| formula | space group | functional | bulk modulus [GPa] |
|---|---|---|---|
| ordered Ga₀.₆Al₀.₄P₀.₆Sb₀.₄ | R3m, No. 160 | PET-OMAD-S (machine-learned potential) | 65 |
| Ir₂Cu₂S₃O₃ | Cm, No. 8 | SevenNet-l3i5 (machine-learned potential) | 73 |